First-principles data

We ran GGA-PBEsol on hexagonal TiSiC2 (P6_3mc) (applied [0001]–[11-20] shear of +2.4%) and found that its lowest optical phonon at the zone centre (negative if imaginary) is 101.8 cm⁻¹.

When orthorhombic BiCuTe3 (Cmc2_1) is calculated with MACE-MPA-0 (machine-learned potential), the lowest optical phonon at the zone centre (negative if imaginary) is 17.23 cm⁻¹.

When tetragonal GaIn3Ag4Ba2 (P-4m2) is calculated with PET-OMat-S (machine-learned potential) (remark: doubtful: it relaxed to a cell whose proportions differ from the given one's by over 8%), the lowest optical phonon at the zone centre (negative if imaginary) is -31.38 cm⁻¹.

We ran MACE-MPA-0 (machine-learned potential) on tetragonal Sc2GeO2 (I4/mmm) and found that its lowest optical phonon at the zone centre (negative if imaginary) is 66.45 cm⁻¹.